First-principles data

According to TASK, ZrSn2S4Se2 in Cm has an electron effective mass of 0.78 m_e. According to HSE, YNiAl4Ga2 in R-3m has a computed energy gap of 0.00 eV.